Computed values

GdPtP, (11-20) surface slab, roughly 10 angstroms thick by r2SCAN meta-GGA → calculated Eg 0.0 eV